Relaxed structures from a DFT study of Bi on Mo's site in free-standing monolayer 2H-MoTe2

They can include metastable forms and reference structures, such as a clean host or a free molecule. Learned potentials proposed many of the starting structures, and made any amorphous part.

A slab (BiMo35Te72, charge +2, net moment 1 μB), relaxed in r2SCAN+rVV10:
108
Lattice="21.2375 0 0 -10.6187 18.3922 0 0 0 20" pbc="T T F"
Te -1.804 5.23 8.149
Te 1.8 5.224 8.148
Te 6.997 14.224 8.149
Te 5.188 17.341 8.149
Te 3.545 2.049 8.214
Te 7.096 2.045 8.206
Te 14.144 2.046 8.211
Te 17.696 2.046 8.217
Te 10.619 2.053 8.194
Te -0.003 2.368 8.183
Te 5.318 5.12 8.209
Te 8.852 5.113 8.205
Te 12.384 5.113 8.203
Te 15.919 5.122 8.21
Te -3.551 8.203 8.195
Te 0.001 8.203 8.222
Te 3.554 8.2 8.197
Te 7.087 8.171 8.191
Te 10.618 8.172 8.205
Te 14.151 8.171 8.195
Te -5.29 11.216 8.196
Te -1.76 11.244 8.193
Te 1.765 11.243 8.192
Te 5.296 11.216 8.197
Te 8.845 11.228 8.21
Te 12.396 11.226 8.207
Te -6.995 14.219 8.155
Te -3.511 14.289 8.217
Te 0.002 14.295 8.193
Te 3.516 14.29 8.222
Te 10.618 14.297 8.213
Te -8.575 17.213 8.182
Te 8.566 17.212 8.184
Te -5.19 17.342 8.154
Te -1.737 17.367 8.196
Te 1.74 17.367 8.194
Bi 0.003 -0.002 9.992
Mo 10.622 0.015 10.001
Mo 5.321 3.068 9.999
Mo 8.86 3.065 10.001
Mo 12.376 3.067 10.002
Mo 15.924 3.07 10.001
Mo -1.851 3.274 9.999
Mo 1.856 3.266 9.998
Mo -0.002 6.133 10
Mo 7.083 6.145 10.001
Mo 10.619 6.132 10.002
Mo 14.152 6.142 10.002
Mo -3.538 6.173 10.001
Mo 3.537 6.167 10.001
Mo -1.785 9.218 10.002
Mo 1.787 9.218 10.002
Mo 5.328 9.187 10.002
Mo 8.84 9.187 10.002
Mo 12.394 9.188 10.002
Mo 15.917 9.188 10.002
Mo -7.043 12.238 10.001
Mo -3.525 12.239 10.002
Mo 3.529 12.236 10.002
Mo 7.046 12.248 10.001
Mo 0.004 12.26 10.002
Mo 10.623 12.252 10
Mo -8.721 15.16 9.998
Mo 8.723 15.152 9.999
Mo -5.296 15.321 9.999
Mo -1.742 15.327 10.001
Mo 1.743 15.33 10.002
Mo 5.307 15.328 10.001
Mo -6.869 18.363 9.997
Mo -3.5 18.374 10
Mo 3.504 18.369 10.001
Mo 6.858 18.36 9.999
Te 3.544 2.048 11.782
Te 7.095 2.045 11.794
Te 14.145 2.046 11.791
Te 17.697 2.045 11.782
Te 10.619 2.052 11.809
Te -0.002 2.363 11.811
Te 5.318 5.118 11.792
Te 8.852 5.112 11.798
Te 12.384 5.112 11.8
Te 15.92 5.121 11.792
Te -3.551 8.202 11.809
Te 0.001 8.202 11.781
Te 3.554 8.199 11.806
Te 7.087 8.17 11.812
Te 10.618 8.172 11.799
Te 14.151 8.172 11.809
Te -5.29 11.217 11.807
Te -1.76 11.244 11.811
Te 1.765 11.243 11.812
Te 5.296 11.217 11.806
Te 8.845 11.229 11.792
Te 12.396 11.227 11.795
Te -6.996 14.221 11.844
Te -3.512 14.29 11.785
Te 0.001 14.295 11.811
Te 3.517 14.291 11.781
Te 10.618 14.299 11.785
Te -8.578 17.216 11.811
Te 8.571 17.214 11.811
Te -5.192 17.342 11.844
Te -1.738 17.367 11.806
Te 1.741 17.367 11.809
Te -1.803 5.228 11.851
Te 1.8 5.222 11.851
Te 6.998 14.225 11.851
Te 5.19 17.341 11.852

A slab (BiMo35Te72, charge +2, net moment 1 μB), relaxed in r2SCAN+rVV10:
108
Lattice="21.2375 0 0 -10.6187 18.3922 0 0 0 20" pbc="T T F"
Te -1.774 5.211 8.123
Te 1.783 5.212 8.127
Te -8.468 17.26 8.098
Te 5.141 17.329 8.147
Te 8.464 17.255 8.1
Te 3.551 2.043 8.238
Te 17.698 2.039 8.235
Te 7.105 2.053 8.21
Te 10.621 2.055 8.194
Te 14.14 2.05 8.21
Te 5.319 5.123 8.21
Te 8.856 5.121 8.206
Te 12.387 5.119 8.208
Te 15.927 5.119 8.211
Te -3.552 8.184 8.206
Te 0.003 8.189 8.225
Te 3.558 8.187 8.202
Te 7.093 8.179 8.197
Te 10.621 8.181 8.199
Te 14.15 8.177 8.195
Te -5.296 11.221 8.197
Te -1.762 11.23 8.192
Te 1.764 11.23 8.194
Te 5.299 11.222 8.196
Te 8.85 11.238 8.206
Te 12.39 11.238 8.208
Te 7.017 14.25 8.186
Te -7.016 14.25 8.186
Te -3.503 14.274 8.211
Te 0.001 14.282 8.195
Te 3.504 14.273 8.21
Te 10.621 14.31 8.197
Te -5.141 17.331 8.153
Te -1.727 17.36 8.195
Te 1.73 17.359 8.196
Te 0.001 2.236 8.354
Mo 10.62 0.014 10.002
Mo 5.331 3.079 10.002
Mo 8.869 3.073 10.002
Mo 12.377 3.069 10.002
Mo 15.917 3.072 10.002
Mo -1.856 3.301 10.003
Mo 1.858 3.299 10.004
Mo -3.512 6.134 10.003
Mo 0.001 6.105 10.003
Mo 3.524 6.144 10.002
Mo 7.084 6.148 10.002
Mo 10.621 6.147 10.002
Mo 14.163 6.147 10.002
Mo -1.785 9.207 10.002
Mo 1.791 9.205 10.002
Mo 5.327 9.193 10.002
Mo 8.855 9.198 10.002
Mo 12.39 9.194 10.002
Mo 15.912 9.19 10.002
Mo -7.053 12.238 10.002
Mo -3.524 12.232 10.002
Mo 0 12.246 10.002
Mo 3.527 12.233 10.002
Mo 7.057 12.238 10.001
Mo 10.618 12.273 10.001
Mo -8.774 15.229 10
Mo 8.775 15.228 10
Mo -5.262 15.322 10.002
Mo -1.742 15.317 10.002
Mo 1.745 15.314 10.002
Mo 5.262 15.324 10.001
Bi 10.617 17.748 9.998
Mo -6.832 18.331 10.002
Mo 6.822 18.332 10.001
Mo -3.477 18.377 10.002
Mo 3.486 18.374 10.002
Te 0.001 2.235 11.653
Te 3.552 2.042 11.768
Te 14.14 2.05 11.794
Te 17.697 2.038 11.77
Te 7.105 2.053 11.794
Te 10.621 2.054 11.81
Te 5.319 5.123 11.795
Te 8.856 5.121 11.798
Te 12.387 5.12 11.796
Te 15.926 5.118 11.793
Te -3.553 8.184 11.799
Te 0.003 8.189 11.78
Te 3.558 8.188 11.802
Te 7.094 8.18 11.807
Te 10.621 8.181 11.804
Te 14.149 8.178 11.809
Te -5.297 11.221 11.807
Te -1.762 11.23 11.812
Te 1.764 11.23 11.81
Te 5.3 11.222 11.807
Te 8.851 11.24 11.797
Te 12.389 11.238 11.795
Te -7.017 14.251 11.817
Te -3.503 14.274 11.793
Te 0.001 14.282 11.809
Te 3.505 14.273 11.793
Te 7.018 14.251 11.816
Te 10.62 14.311 11.803
Te -1.727 17.36 11.809
Te 1.73 17.359 11.807
Te -1.774 5.211 11.883
Te 1.783 5.214 11.879
Te -8.471 17.26 11.902
Te -5.142 17.33 11.85
Te 5.142 17.328 11.856
Te 8.465 17.255 11.899

A slab (BiMo35Te72, charge +2, net moment 3 μB), relaxed in r2SCAN+rVV10:
108
Lattice="21.2375 0 0 -10.6187 18.3922 0 0 0 20" pbc="T T F"
Te -1.8 5.221 8.149
Te 1.805 5.222 8.149
Te -6.997 14.223 8.148
Te 7.002 14.224 8.149
Te -5.194 17.343 8.148
Te 5.2 17.344 8.148
Te 3.547 2.047 8.213
Te 7.095 2.047 8.209
Te 14.147 2.047 8.21
Te 17.694 2.048 8.212
Te 10.621 2.053 8.193
Te 0.002 2.365 8.18
Te 5.321 5.122 8.208
Te 8.855 5.112 8.206
Te 12.388 5.112 8.206
Te 15.922 5.122 8.208
Te -3.55 8.2 8.199
Te 0.002 8.202 8.222
Te 3.555 8.201 8.199
Te 7.089 8.172 8.194
Te 10.621 8.172 8.206
Te 14.154 8.171 8.194
Te -5.292 11.218 8.198
Te -1.76 11.245 8.195
Te 1.766 11.245 8.195
Te 5.298 11.218 8.198
Te 8.847 11.228 8.21
Te 12.397 11.227 8.207
Te -3.514 14.293 8.222
Te 0.003 14.298 8.194
Te 3.52 14.294 8.224
Te 10.622 14.298 8.211
Te -8.571 17.211 8.18
Te 8.574 17.212 8.179
Te -1.739 17.37 8.198
Te 1.745 17.371 8.198
Bi 0.003 0.003 9.992
Mo 10.622 0.019 10.003
Mo 5.32 3.074 10
Mo 8.864 3.064 10.003
Mo 12.379 3.063 10.003
Mo 15.922 3.073 10.001
Mo -1.856 3.263 9.998
Mo 1.859 3.265 9.997
Mo 0.002 6.133 10
Mo 7.085 6.144 10.003
Mo 10.622 6.133 10.003
Mo 14.158 6.143 10.003
Mo -3.533 6.166 10.002
Mo 3.539 6.167 10.001
Mo -1.781 9.217 10.003
Mo 1.786 9.217 10.003
Mo 5.328 9.19 10.003
Mo 8.843 9.188 10.003
Mo 12.399 9.19 10.003
Mo 15.916 9.189 10.003
Mo -7.046 12.249 10.001
Mo -3.527 12.241 10.003
Mo 3.533 12.239 10.003
Mo 0.003 12.263 10.003
Mo 7.049 12.25 10.001
Mo 10.625 12.252 10
Mo -8.72 15.154 9.997
Mo 8.727 15.155 9.998
Mo -5.306 15.327 10
Mo -1.743 15.33 10.003
Mo 1.747 15.331 10.003
Mo 5.313 15.33 10
Mo -6.862 18.369 9.998
Mo -3.509 18.372 10.001
Mo 3.515 18.372 10.002
Mo 6.868 18.371 9.998
Te 3.544 2.046 11.783
Te 7.093 2.047 11.793
Te 14.149 2.047 11.794
Te 17.696 2.047 11.786
Te 10.621 2.053 11.813
Te 0.002 2.362 11.812
Te 5.32 5.12 11.795
Te 8.855 5.112 11.8
Te 12.388 5.112 11.8
Te 15.923 5.12 11.795
Te -3.55 8.199 11.807
Te 0.002 8.2 11.783
Te 3.555 8.199 11.806
Te 7.088 8.172 11.812
Te 10.621 8.172 11.8
Te 14.154 8.172 11.812
Te -5.293 11.219 11.807
Te -1.761 11.245 11.812
Te 1.766 11.245 11.812
Te 5.299 11.219 11.808
Te 8.848 11.23 11.793
Te 12.397 11.229 11.796
Te -3.516 14.294 11.782
Te 0.003 14.299 11.812
Te 3.522 14.295 11.781
Te 10.621 14.302 11.785
Te -8.573 17.213 11.811
Te 8.577 17.214 11.812
Te -1.741 17.371 11.806
Te 1.746 17.371 11.807
Te -1.798 5.218 11.852
Te 1.803 5.219 11.851
Te -6.999 14.226 11.851
Te 7.005 14.226 11.851
Te -5.197 17.344 11.851
Te 5.203 17.345 11.852

A slab (BiMo35Te72, net moment 3 μB), relaxed in r2SCAN+rVV10:
108
Lattice="21.2375 0 0 -10.6187 18.3922 0 0 0 20" pbc="T T F"
Te 0.006 2.335 8.118
Te -8.592 17.227 8.117
Te 8.602 17.226 8.117
Te 3.537 2.04 8.233
Te 7.093 2.045 8.207
Te 10.624 2.049 8.201
Te 14.156 2.044 8.205
Te 17.714 2.038 8.236
Te 5.319 5.117 8.207
Te 8.857 5.112 8.2
Te 12.393 5.111 8.202
Te 15.931 5.117 8.207
Te -1.786 5.214 8.171
Te 1.798 5.213 8.176
Te -3.541 8.201 8.194
Te 0.005 8.211 8.206
Te 3.551 8.201 8.192
Te 7.088 8.173 8.201
Te 10.624 8.174 8.203
Te 14.161 8.174 8.199
Te -5.285 11.223 8.194
Te -1.758 11.245 8.193
Te 1.768 11.244 8.195
Te 5.295 11.221 8.193
Te 8.849 11.235 8.206
Te 12.398 11.235 8.207
Te -6.995 14.235 8.17
Te 7.004 14.234 8.173
Te -3.503 14.288 8.205
Te 0.004 14.298 8.195
Te 3.512 14.287 8.205
Te 10.623 14.319 8.237
Te -5.203 17.34 8.176
Te 5.212 17.338 8.173
Te -1.739 17.364 8.191
Te 1.748 17.364 8.193
Bi 0.005 0 9.998
Mo 10.623 0.001 9.997
Mo 5.322 3.071 9.999
Mo 8.86 3.071 9.997
Mo 12.39 3.067 9.997
Mo 15.923 3.071 9.998
Mo -1.803 3.24 10
Mo 1.816 3.233 10.001
Mo 7.091 6.135 9.997
Mo 10.624 6.132 9.996
Mo 14.16 6.137 9.997
Mo -3.542 6.179 9.998
Mo 0.003 6.172 9.999
Mo 3.556 6.182 9.999
Mo -5.306 9.196 9.997
Mo -1.773 9.219 9.998
Mo 1.785 9.215 9.998
Mo 5.314 9.196 9.997
Mo 8.852 9.193 9.997
Mo 12.397 9.192 9.997
Mo -7.038 12.233 9.998
Mo -3.52 12.245 9.998
Mo 3.531 12.245 9.998
Mo 7.047 12.229 9.999
Mo 0.004 12.262 9.997
Mo 10.623 12.252 9.999
Mo -8.713 15.208 10
Mo 8.723 15.208 10.001
Mo -5.271 15.305 9.999
Mo -1.744 15.327 9.998
Mo 1.753 15.325 9.997
Mo 5.278 15.307 9.999
Mo -6.909 18.346 10
Mo 6.915 18.34 10
Mo -3.484 18.378 9.998
Mo 3.497 18.378 9.998
Te 3.538 2.041 11.767
Te 7.094 2.046 11.789
Te 10.624 2.049 11.793
Te 14.155 2.044 11.79
Te 17.712 2.039 11.763
Te 5.32 5.118 11.789
Te 8.858 5.112 11.793
Te 12.392 5.111 11.791
Te 15.93 5.118 11.789
Te -1.787 5.215 11.828
Te 1.798 5.214 11.823
Te -3.541 8.202 11.801
Te 0.005 8.213 11.791
Te 3.552 8.202 11.804
Te 7.088 8.173 11.793
Te 10.624 8.174 11.791
Te 14.16 8.174 11.795
Te -5.285 11.222 11.801
Te -1.758 11.245 11.802
Te 1.767 11.244 11.8
Te 5.294 11.221 11.802
Te 8.849 11.233 11.791
Te 12.398 11.234 11.789
Te -6.994 14.234 11.828
Te 7.003 14.233 11.826
Te -3.502 14.288 11.791
Te 0.004 14.298 11.8
Te 3.511 14.287 11.791
Te 10.624 14.317 11.763
Te -5.202 17.34 11.822
Te 5.211 17.338 11.825
Te -1.738 17.365 11.804
Te 1.748 17.364 11.802
Te 0.006 2.335 11.882
Te -8.592 17.227 11.883
Te 8.602 17.226 11.882

A slab (BiMo35Te72, net moment 1 μB), relaxed in r2SCAN+rVV10:
108
Lattice="21.2375 0 0 -10.6187 18.3922 0 0 0 20" pbc="T T F"
Te 8.571 17.208 8.148
Te 7.102 2.048 8.214
Te 10.626 2.05 8.207
Te 14.155 2.045 8.209
Te 17.715 2.036 8.241
Te 3.56 2.053 8.221
Te 0.009 2.336 8.159
Te 5.326 5.124 8.214
Te 8.861 5.114 8.204
Te 12.394 5.112 8.207
Te 15.931 5.118 8.212
Te -1.792 5.226 8.168
Te 1.807 5.213 8.187
Te -3.541 8.205 8.195
Te 0.007 8.21 8.211
Te 3.553 8.204 8.191
Te 7.09 8.175 8.206
Te 10.626 8.175 8.206
Te 14.161 8.174 8.204
Te -5.282 11.22 8.195
Te -1.758 11.245 8.196
Te 1.765 11.243 8.197
Te 5.291 11.216 8.195
Te 8.85 11.234 8.208
Te 12.399 11.235 8.211
Te -6.987 14.225 8.167
Te 6.989 14.219 8.165
Te -3.503 14.291 8.211
Te 0.002 14.297 8.197
Te 3.506 14.284 8.209
Te 10.622 14.322 8.241
Te -8.589 17.229 8.159
Te -5.199 17.347 8.187
Te 5.191 17.333 8.167
Te -1.735 17.364 8.191
Te 1.742 17.364 8.195
Mo 10.621 0 10.002
Mo 5.328 3.074 10.003
Mo 8.867 3.075 10.003
Mo 12.392 3.068 10.002
Mo 15.925 3.069 10.001
Mo 1.844 3.216 10.003
Mo -1.8 3.256 10.001
Mo 7.098 6.139 10.002
Mo 10.626 6.133 10.002
Mo 14.161 6.138 10.001
Mo -3.542 6.186 10.001
Mo -0.001 6.17 10.002
Mo 3.562 6.195 10.002
Mo -5.304 9.198 10.001
Mo -1.773 9.219 10.001
Mo 1.788 9.216 10.001
Mo 5.312 9.195 10.001
Mo 8.854 9.195 10.001
Mo 12.397 9.192 10.001
Mo -7.031 12.23 10.001
Mo -3.519 12.245 10.001
Mo 3.529 12.241 10
Mo 7.042 12.225 10
Mo 0.003 12.261 10
Mo 10.622 12.254 10
Mo -8.695 15.202 10.001
Mo 8.699 15.187 10
Mo -5.274 15.303 10.002
Mo -1.742 15.33 10.001
Mo 1.749 15.325 10
Mo 5.274 15.304 10
Mo 6.885 18.331 10
Bi -10.619 18.39 10.001
Mo -6.91 18.378 10.003
Mo -3.471 18.377 10.003
Mo 3.49 18.376 10.001
Te 7.102 2.048 11.792
Te 10.627 2.049 11.798
Te 14.156 2.044 11.793
Te 17.715 2.035 11.761
Te 3.559 2.053 11.785
Te 0.008 2.335 11.844
Te 5.326 5.125 11.792
Te 8.862 5.115 11.8
Te 12.394 5.112 11.796
Te 15.931 5.118 11.79
Te -1.792 5.226 11.835
Te 1.806 5.213 11.818
Te -3.541 8.206 11.807
Te 0.007 8.211 11.791
Te 3.553 8.206 11.812
Te 7.09 8.177 11.797
Te 10.626 8.176 11.796
Te 14.161 8.175 11.798
Te -5.282 11.22 11.806
Te -1.758 11.245 11.805
Te 1.765 11.243 11.804
Te 5.291 11.217 11.806
Te 8.85 11.235 11.792
Te 12.399 11.236 11.79
Te -6.987 14.224 11.835
Te 6.989 14.219 11.834
Te -3.502 14.29 11.791
Te 0.003 14.296 11.804
Te 3.507 14.284 11.791
Te 10.621 14.322 11.76
Te -8.59 17.228 11.845
Te -5.199 17.346 11.818
Te 5.192 17.333 11.834
Te -1.735 17.363 11.813
Te 1.743 17.363 11.807
Te 8.571 17.207 11.852

A slab (BiMo35Te72, net moment 5 μB), relaxed in r2SCAN+rVV10:
108
Lattice="21.2375 0 0 -10.6187 18.3922 0 0 0 20" pbc="T T F"
Te -0.001 2.349 8.128
Te -1.785 5.236 8.145
Te 1.785 5.236 8.145
Te -6.98 14.232 8.145
Te 6.982 14.233 8.146
Te -8.589 17.221 8.128
Te 8.592 17.224 8.131
Te -5.195 17.325 8.146
Te 5.197 17.326 8.147
Te 7.078 2.042 8.208
Te 14.158 2.042 8.207
Te 10.618 2.05 8.198
Te 5.305 5.113 8.207
Te 8.847 5.11 8.209
Te 12.39 5.11 8.209
Te 15.931 5.114 8.207
Te -3.548 8.2 8.201
Te 0 8.223 8.208
Te 3.549 8.2 8.202
Te 7.083 8.174 8.199
Te 10.619 8.179 8.209
Te 14.154 8.174 8.198
Te -5.294 11.223 8.201
Te -1.761 11.247 8.194
Te 1.763 11.247 8.195
Te 5.295 11.224 8.202
Te 8.846 11.244 8.208
Te 12.392 11.244 8.207
Te -3.5 14.285 8.208
Te 0.001 14.299 8.194
Te 3.503 14.286 8.209
Te -1.745 17.369 8.201
Te 1.747 17.369 8.201
Te 3.501 2.024 8.26
Te 17.734 2.027 8.259
Te 10.619 14.348 8.261
Bi 0.005 0.007 9.998
Mo 10.619 0.012 9.999
Mo 5.319 3.075 10
Mo 8.853 3.059 9.999
Mo 12.384 3.06 9.999
Mo 15.916 3.076 10
Mo -1.799 3.305 10
Mo 1.797 3.306 10
Mo 7.074 6.14 10
Mo 10.618 6.133 9.999
Mo 14.163 6.141 9.999
Mo -3.534 6.168 10
Mo 0 6.183 10
Mo 3.534 6.167 10
Mo -1.777 9.224 10
Mo 1.777 9.223 10
Mo 5.318 9.194 10
Mo 8.84 9.198 10
Mo 12.397 9.199 10
Mo 15.92 9.194 9.999
Mo -3.522 12.246 10
Mo 3.523 12.246 10.001
Mo 10.619 12.249 10.001
Mo -7.047 12.252 10
Mo 0.001 12.264 10
Mo 7.048 12.252 10.001
Mo -8.658 15.186 10
Mo 8.659 15.187 10.002
Mo -5.268 15.305 10
Mo -1.744 15.323 10
Mo 1.746 15.324 10
Mo 5.27 15.306 10.001
Mo -6.862 18.3 10
Mo 6.863 18.304 10.001
Mo -3.513 18.372 10
Mo 3.514 18.373 10
Te 3.501 2.025 11.741
Te 17.733 2.027 11.742
Te 10.62 14.348 11.741
Te 7.078 2.042 11.792
Te 14.158 2.043 11.792
Te 10.618 2.05 11.8
Te 5.306 5.113 11.793
Te 8.847 5.11 11.79
Te 12.39 5.11 11.79
Te 15.931 5.115 11.792
Te -3.548 8.2 11.798
Te 0 8.223 11.792
Te 3.548 8.2 11.798
Te 7.083 8.173 11.801
Te 10.619 8.178 11.791
Te 14.154 8.174 11.8
Te -5.294 11.223 11.798
Te -1.762 11.247 11.805
Te 1.763 11.247 11.806
Te 5.295 11.223 11.799
Te 8.846 11.243 11.793
Te 12.393 11.243 11.793
Te -3.5 14.285 11.792
Te 0.001 14.299 11.806
Te 3.502 14.286 11.792
Te -1.745 17.369 11.798
Te 1.746 17.369 11.798
Te -0.001 2.349 11.872
Te -1.785 5.236 11.854
Te 1.785 5.236 11.855
Te -6.979 14.232 11.855
Te 6.982 14.232 11.856
Te -8.588 17.221 11.872
Te 8.593 17.225 11.87
Te -5.195 17.324 11.854
Te 5.196 17.326 11.854

A slab (BiMo35Te72, charge +1, net moment 2 μB), relaxed in r2SCAN+rVV10:
108
Lattice="21.2375 0 0 -10.6187 18.3922 0 0 0 20" pbc="T T F"
Te 3.546 2.047 8.227
Te 7.097 2.047 8.211
Te 14.144 2.046 8.21
Te 17.694 2.047 8.226
Te 10.62 2.051 8.202
Te 0.002 2.357 8.171
Te 5.321 5.123 8.21
Te 8.855 5.112 8.206
Te 12.386 5.112 8.207
Te 15.92 5.122 8.21
Te -1.801 5.229 8.161
Te 1.805 5.231 8.162
Te -3.55 8.205 8.196
Te 0.001 8.21 8.218
Te 3.552 8.206 8.195
Te 7.087 8.172 8.202
Te 10.62 8.17 8.207
Te 14.154 8.172 8.202
Te -5.288 11.216 8.196
Te -1.761 11.245 8.198
Te 1.763 11.245 8.198
Te 5.29 11.216 8.195
Te 8.844 11.226 8.21
Te 12.396 11.226 8.21
Te -6.991 14.218 8.161
Te 6.993 14.217 8.162
Te -3.508 14.288 8.218
Te 0.001 14.297 8.199
Te 3.51 14.288 8.217
Te 10.62 14.3 8.226
Te -8.577 17.215 8.171
Te 8.575 17.212 8.167
Te -5.186 17.339 8.163
Te 5.189 17.34 8.162
Te -1.736 17.365 8.195
Te 1.739 17.366 8.196
Mo 10.62 0.007 10.004
Mo 5.324 3.074 10.001
Mo 8.861 3.069 10.003
Mo 12.381 3.068 10.003
Mo 15.916 3.074 10.001
Mo -1.83 3.259 9.998
Mo 1.831 3.261 9.998
Mo 7.088 6.139 10.003
Mo 10.62 6.131 10.004
Mo 14.153 6.139 10.003
Mo -3.546 6.182 10.002
Mo 0.001 6.155 10
Mo 3.55 6.185 10.002
Mo -1.782 9.219 10.004
Mo 1.786 9.218 10.003
Mo 5.316 9.193 10.003
Mo 8.847 9.188 10.003
Mo 12.394 9.187 10.003
Mo 15.923 9.193 10.004
Mo -7.039 12.231 10.002
Mo -3.526 12.239 10.004
Mo 3.53 12.24 10.003
Mo 7.04 12.229 10.001
Mo 10.621 12.247 10.001
Mo 0 12.262 10.004
Mo -8.711 15.178 9.998
Mo 8.714 15.178 9.998
Mo -5.288 15.315 10.001
Mo -1.743 15.33 10.004
Mo 1.746 15.329 10.004
Mo 5.29 15.316 10
Mo -6.879 18.347 9.998
Mo 6.882 18.349 9.998
Mo -3.487 18.374 10.002
Mo 3.492 18.375 10.002
Bi 10.616 18.39 9.992
Te 3.542 2.046 11.769
Te 7.095 2.046 11.793
Te 14.146 2.046 11.794
Te 17.697 2.045 11.771
Te 10.62 2.051 11.805
Te 0.002 2.353 11.821
Te 5.32 5.121 11.793
Te 8.854 5.112 11.801
Te 12.387 5.112 11.8
Te 15.922 5.121 11.794
Te -1.8 5.226 11.839
Te 1.804 5.228 11.838
Te -3.549 8.204 11.81
Te 0.001 8.207 11.788
Te 3.552 8.205 11.811
Te 7.086 8.172 11.804
Te 10.62 8.171 11.8
Te 14.154 8.172 11.805
Te -5.289 11.217 11.81
Te -1.762 11.244 11.81
Te 1.764 11.245 11.809
Te 5.291 11.216 11.81
Te 8.845 11.228 11.793
Te 12.396 11.228 11.794
Te -6.993 14.22 11.839
Te 6.995 14.219 11.837
Te -3.51 14.29 11.788
Te 0.001 14.297 11.81
Te 3.513 14.289 11.789
Te 10.62 14.303 11.771
Te -8.58 17.217 11.822
Te 8.579 17.215 11.825
Te -5.189 17.34 11.838
Te 5.193 17.34 11.838
Te -1.737 17.366 11.811
Te 1.741 17.366 11.81

A slab (BiMo35Te72, charge +1, net moment 4 μB), relaxed in r2SCAN+rVV10:
108
Lattice="21.2375 0 0 -10.6187 18.3922 0 0 0 20" pbc="T T F"
Te 0.001 2.335 8.126
Te -8.597 17.224 8.127
Te 8.602 17.228 8.129
Te 3.534 2.039 8.219
Te 7.089 2.045 8.201
Te 10.622 2.05 8.189
Te 14.154 2.045 8.201
Te 17.708 2.04 8.22
Te 5.317 5.116 8.199
Te 8.854 5.111 8.198
Te 12.39 5.111 8.199
Te 15.926 5.116 8.2
Te -1.79 5.207 8.154
Te 1.794 5.206 8.156
Te -3.547 8.195 8.192
Te 0.002 8.204 8.204
Te 3.552 8.195 8.191
Te 7.087 8.173 8.19
Te 10.622 8.174 8.198
Te 14.156 8.172 8.19
Te -5.295 11.223 8.192
Te -1.762 11.244 8.188
Te 1.768 11.244 8.188
Te 5.3 11.223 8.191
Te 8.849 11.234 8.201
Te 12.394 11.233 8.2
Te -7.005 14.238 8.155
Te 7.01 14.239 8.158
Te -3.512 14.291 8.205
Te 0.003 14.3 8.188
Te 3.517 14.292 8.206
Te 10.621 14.313 8.221
Te -5.212 17.341 8.157
Te 5.218 17.342 8.158
Te -1.745 17.369 8.191
Te 1.751 17.369 8.192
Bi 0.004 0.002 10.01
Mo 10.622 0.012 9.993
Mo 5.319 3.072 9.994
Mo 8.86 3.063 9.993
Mo 12.383 3.063 9.993
Mo 15.922 3.072 9.995
Mo -1.832 3.246 9.997
Mo 1.836 3.243 9.996
Mo 7.083 6.14 9.993
Mo 10.622 6.132 9.993
Mo 14.16 6.14 9.993
Mo -3.538 6.163 9.994
Mo 0.001 6.151 9.994
Mo 3.544 6.164 9.993
Mo -1.776 9.214 9.993
Mo 1.782 9.213 9.993
Mo 5.322 9.192 9.993
Mo 8.845 9.191 9.994
Mo 12.398 9.192 9.994
Mo 15.921 9.192 9.993
Mo -7.051 12.246 9.994
Mo -3.526 12.246 9.993
Mo 3.532 12.245 9.994
Mo 7.055 12.246 9.995
Mo 0.003 12.263 9.993
Mo 10.623 12.251 9.996
Mo -8.724 15.182 9.997
Mo 8.732 15.184 10
Mo -5.291 15.316 9.995
Mo -1.748 15.327 9.993
Mo 1.753 15.327 9.994
Mo 5.295 15.318 9.996
Mo -6.893 18.361 9.996
Mo -3.508 18.377 9.994
Mo 3.515 18.378 9.995
Mo 6.897 18.362 9.999
Te 3.535 2.041 11.772
Te 7.09 2.046 11.786
Te 10.621 2.05 11.797
Te 14.152 2.046 11.788
Te 17.706 2.042 11.774
Te 5.317 5.117 11.787
Te 8.854 5.111 11.787
Te 12.389 5.111 11.788
Te 15.925 5.118 11.788
Te -1.79 5.21 11.835
Te 1.795 5.209 11.833
Te -3.547 8.196 11.794
Te 0.003 8.205 11.782
Te 3.552 8.196 11.795
Te 7.087 8.172 11.796
Te 10.622 8.173 11.789
Te 14.156 8.172 11.797
Te -5.294 11.222 11.795
Te -1.761 11.244 11.797
Te 1.767 11.243 11.798
Te 5.299 11.222 11.796
Te 8.848 11.232 11.789
Te 12.395 11.231 11.789
Te -7.003 14.236 11.836
Te 7.008 14.236 11.835
Te -3.511 14.291 11.782
Te 0.002 14.3 11.798
Te 3.516 14.29 11.783
Te 10.622 14.312 11.775
Te -5.21 17.341 11.833
Te 5.215 17.342 11.835
Te -1.744 17.369 11.795
Te 1.75 17.369 11.795
Te 0.001 2.345 11.872
Te -8.588 17.22 11.873
Te 8.595 17.224 11.874
